Calculated properties

| Compound | Symmetry | System | Method | Result |
|---|---|---|---|---|
| B2 Cs1 O6 Ta1 | Amm2 | gap: HSE06, wavelength: 589, thickness: 500 | an independent-particle absorption spectrum (r2SCAN, shifted to HSE06's gap) | computed height of the onset of absorption above the band gap 0.59 eV; spread of the onset of absorption between polarisations 0.19 eV; absorption coefficient at 589 nm 0.00 per μm; limiting solar efficiency of a film 500 nm thick 0.0 %; refractive index at 589 nm 1.80; birefringence at 589 nm 0.047 |
| Al1 H1 Ni3 | Pm-3m | - | DFT-r2SCAN | bulk modulus 206 GPa |